Calculated properties

Calculations on wurtzite AlN with Y on 8.33% of the cation sites ((0001) film at -1% biaxial strain, one quasi-random Al44Y4N48 cell, uniform polarization reversal through the layered hexagonal structure) with DFT (LDA) (remark: not checked against measurements) yield a barrier height for polarization switching of 454.1 meV per formula unit and an energy of the polarization-reversed state with respect to the starting state, for a fixed dopant arrangement of 0.5 meV per formula unit.
With DFT (r2SCAN), we obtain for a Zn atom (bonded to 5 O; 3.03 Å from the defect) at an O vacancy holding two H (charge +2; as one H on metal and a hydroxyl; the missing O was bonded to 1 In and 3 Zn; nearest metals Zn at 1.9 Å, Zn at 2.0 Å, In at 2.2 Å, Zn at 2.2 Å and Zn at 2.8 Å) in amorphous indium-zinc oxide (1:2 In:Zn) (remark: such values missed their lab check; a learned potential made the glass) a C_Q (e²qQ/h) of ⁶⁷Zn of -9.6 MHz and an electric-field-gradient (EFG) asymmetry η of 0.33.
Calculations on an Ir atom occupying a W lattice site (Ir_W) in trigonal W2C (tungsten hemicarbide) [P-31m] with optB86b-vdW on r²SCAN geometries (remark: not checked against measurements) yield a dissolution energy of Ir with elemental bulk Ir and W as reference states of 1.18 eV.
With r²SCAN+rVV10, we obtain for the band of the twist of SiH2 bonded to two Si (2 modes per cell) at the reacting site before the step H* + H* → H2(g) (with one atom from each of two neighbouring top atoms that aren't dimerised (SiH-H and SiH-H); each site atom also has an outer H) on H-capped (001) face of silicon with 2×1 periodicity (2.4 nm² cell) (remark: not checked against measurements) an out-of-plane IR intensity per cell of 0.0 km/mol.
With hybrid DFT (HSE06), we obtain for a Si atom (bonded to 2 O at 1.62 to 1.66 Å and 2 Si at 2.37 to 2.42 Å; 3.8 Å from the defect's centre; 2.1 Å into the Si from the interface) at a Si vacancy (charge -1; spin moment 1 μB; 2.1 Å into the Si from the interface) in a stack of SiO2 on Si(001) with 1.5% biaxial tension (remark: one small model of the interface; atoms move off their sites) a ground-state IAO charge of Si of 1.07 e.
Calculations on the Pt interstitial (Pt_i) in cubic BN (boron nitride) [F-43m] with DD-RSH-CAM (remark: the guest may have taken a host atom's site) yield a nearest-neighbour distance d_NN of Pt (neighbour: B), charge +1 of 1.89 angstrom, a nearest-neighbour distance d_NN of Pt (neighbour: B), charge 0 of 1.86 angstrom and a nearest-neighbour distance d_NN of Pt (neighbour: N), charge -1 of 1.90 angstrom.
Calculations on B on Ga's site next to Sc on Ga's site in wurtzite GaN [P63mc] (charge +1, spin 1/2, about Cs symmetry, nucleus: Ga with 4 N at 1.92 to 1.94 Å, 1.94 Å from the atom with the most spin, mean of 2 alike) with r²SCAN on HSE06 geometries (remark: the isotropic part lacks core polarization; in a test radical the isotropic part was over 25% off the all-electron value) yield an isotropic hf interaction constant a of ⁶⁹Ga of -106 MHz and a dipolar hyperfine coupling T(⁶⁹Ga) (A∥ = A_iso + 2T) of -0.90 MHz.
Calculations on cubic AuAl2 (gold dialuminide) [Fm-3m] (fluorite-type structure, in shear on (111) along [11-2], other stresses relaxed) with RPBE (remark: the same calculation in r2SCAN missed its lab check; in r2SCAN an instability sets in before the peak) yield an ideal shear strength (first maximum of the true stress) of 7.29 GPa.
With HSE06 on r²SCAN geometries, we obtain for GaAlAs2 (space group P-4m2) in which Be replaces 6.25% of the Ga atoms (6.8×10²⁰ cm⁻³) (ordered alloy, periodic array of neutral dopants, at the undoped r2SCAN lattice, no spin-orbit coupling) (remark: this method missed its lab check) an optical mass for E ∥ c in the rigid-band model of the undoped crystal at matched hole density of 0.467 m_0 and an optical effective mass in the plane normal to c of the pure host with the Fermi level rigidly shifted to give the same hole density of 0.471 m_0.
Calculations on a shorted capacitor of wurtzite Al0.86Sc0.14N (0001) between Rh(111) electrodes (8 cation planes thick, ordered alloy with zigzag chains of the rarer cation, fcc Rh strained to fit the film, abrupt single-domain model) with r²SCAN+rVV10 (remark: not checked against measurements) yield a ratio of the out-of-plane polarization in the middle of the film to that of the bulk of 100 %.
With HISS, we obtain for a Si dangling bond (backed by two Si and one O) with added H near the interface of SiO2 on Si0.75Ge0.25(001) strained to Si (0.8 Å into the Si0.75Ge0.25 from interface 2) (remark: one site in one model; shallow levels aren't counted; a lower structure may be missing) a q (E_VBM ≤ E_F ≤ E_CBM, Si0.75Ge0.25) of 0.00 e.
With DD-PBE0, we obtain for O interstitial in amorphous Ga-Zn-O (Ga:Zn = 1:1) (at a site where it rests at charge 0 as a peroxide ion, with O bonded to Ga at 1.93 Å, Zn at 2.02 Å, and O bonded to Zn at 1.96 Å, Zn at 1.96 Å, Fermi level at the conduction band minimum, against ½O2) (remark: a learned potential made the glass; not checked against measurements, and a related check on crystals missed; one site in one model; may include the glass's own relaxation) an energy required to form the defect in charge state 0 of 1.37 eV and an energy required to form the defect in charge state -2 of -2.52 eV.
Calculations on a Cr atom occupying a Ga lattice site (Cr_Ga) in cubic ordered Ga0.75Al0.25P [P-43m] (an ordered alloy) with DFT (r2SCAN) yield a nearest-neighbour distance d_NN of Cr (neighbour: P), charge -2 of 2.40 angstrom and an off-center distance of the Cr dopant, charge state -2 of 0.01 angstrom.
With HSE06 on r²SCAN+rVV10 geometries, we obtain for a 180° domain wall lying on (10-10) in R3c LiTaO3 (the X wall, at -2% biaxial strain across the polar axis) (remark: not checked against measurements; the cell's two walls differ) a Peierls energy barrier for one-step translation of the whole domain wall of 17.3 mJ/m².
With r²SCAN molecular dynamics, we obtain for the As recoil in ordered In0.5Ga0.5As (CuAu-ordered zinc blende structure, bonded to 2 Ga and 2 In, 144-atom cell at 0 K, kicked along [1 -0.03 0.14], 47° from pointing at a bonded neighbour, on a line that passes 1.8 Å from the Ga atom 4.5 Å ahead, one trajectory after a recoil of 11.9 eV) a distance of the primary knock-on atom (PKA) from its initial position at 678.45 fs of 3.14 angstrom.
With r²SCAN+rVV10//rev-vdW-DF2, we obtain for the reaction Cu(hfac)(vtms)* → Cu(hfac)* + vtms* on Al-terminated θ-CuAl2(001) precovered with 13.7 H per nm² (1.83 nm² cell, hfac: hexafluoroacetylacetonate, vtms: vinyltrimethylsilane, SiC5H12) (remark: the same calculation in rev-vdW-DF2 missed its lab check on clean surfaces' barriers; the barrier may be far too high, as the path may not begin at the reactant's lowest pose; the saddle has no imaginary mode on a rigid slab; the surface itself rearranges; the layer rearranges into a higher form than its reference, and a lower one may exist; may include a further rebuilding of the surface; it binds differently on the clean surface; the clean surface's value is doubtful; further bonds break past the saddle) a change in transition-state energy from the clean surface, with both energies relative to the gas of 1.03 eV.
With ωB97X-D3(BJ), we obtain for gaseous Nb(OH)3F2 an electric dipole moment of 2.06 D.
With DFT-PBEsol, we obtain for wurtzite-structure Zn0.67Mg0.33O with 4.17% of its cation sites occupied by Be (stress-free, one quasi-random Zn30Mg16Be2O48 cell) (remark: the same calculation in r2SCAN+rVV10 missed its lab check) an ε_∞ perpendicular to c of 4.02 and an extraordinary component of the high-frequency dielectric tensor, E ∥ c of 4.10.
With HSE06 on r²SCAN geometries, we obtain for an O atom (bonded to 2 In and 2 Ga; 2.78 Å from the defect) at interstitial H (charge -1; as H on metal; nearest metals Ga at 1.7 Å, In at 1.9 Å, Ga at 2.9 Å, Ga at 3.0 Å and In at 3.5 Å) in amorphous indium-gallium oxide (1:1 In:Ga) (remark: such values missed their lab check; a learned potential made the glass; usually not the lowest form at this charge) a ¹⁷O quadrupolar coupling constant C_Q of -2.73 MHz.
With G0W0 from r²SCAN + r²SCAN relaxation energies, we obtain for interstitial Au in rhombohedral YOF [R-3m] (remark: a lower state may be missing; the guest may have taken a host atom's site; spin-orbit coupling matters here, and is left out; less sure for a partly filled d or f shell; the host's gap may be too narrow; not converged with the cell's size; not checked against measurements) a transition level (1+/1−) above E_v of 4.61 eV.
With HSE06 on r²SCAN geometries, we obtain for an O atom (bonded to 3 In and 1 Zn; 2.27 Å from the defect) at an O vacancy holding one H (charge -1; as H on metal; the missing O was bonded to 3 In and 1 Zn; nearest metals In at 1.9 Å, In at 2.1 Å, In at 2.6 Å, Zn at 2.7 Å and In at 2.9 Å) in amorphous indium-zinc oxide (2:1 In:Zn) (remark: such values missed their lab check; a learned potential made the glass; it may ionize in a larger cell; metals trap two of the electrons, and in HSE06 such forms are almost never as stable as charge +1) a ¹⁷O quadrupolar coupling constant C_Q of -4.07 MHz.
Calculations on the band of the O-H stretch of OH bonded to Hf (the highest in wavenumber of 3 such; one mode per cell) at the reacting site before the step Hf-O-H* + TiCl4 → Hf-O-TiCl3* + HCl (earlier: HfCl4 binds at O-H and loses Cl as HCl, then H2O replaces the grafted group's Cl with OH, releasing HCl (three times)) on (101)-oriented alpha-cristobalite SiO2 with 4.9 Q3 Si-OH surface sites per nm² (1.6 nm² cell) with rev-vdW-DF2 yield a d_avg of the bonds involved in the stretching mode of 0.964 angstrom.
Calculations on non-polar orthorhombic (Pbcn) HfO2 with N on 3.12% of the anion sites and compensating vacancies on 1.56% of the O sites (clamped to the polar phase's (001) plane at -2% biaxial strain, in its own lowest orientation, Hf32O61N2 cell) with DFT (r2SCAN) (remark: not checked against measurements) yield an energy referenced to the polar Pca21 film of 17.3 meV per formula unit.
With r²SCAN on r²SCAN+rVV10 geometries, we obtain for a surface N atom (bonded to H and Si, and to Si of the adsorbate; donating an H bond to N; level with the adsorbate-free surface's top heavy atom) beside the adsorbed product of the step N-H* + SiH3(NSi2H6) → N-SiH2(NSi2H6)* + H2 on (0001)-oriented β-Si3N4 with surface concentrations of 6.0 × 10¹⁴ NH2/cm² and 6.0 × 10¹⁴ NH/cm² (coverage 0.67 per nm²) (remark: the product may have lower forms) a net Bader charge of the nitrogen atom in the ground state of -2.03 e and a QTAIM charge of N in the presence of the core hole, including the hole's charge of -1.60 e.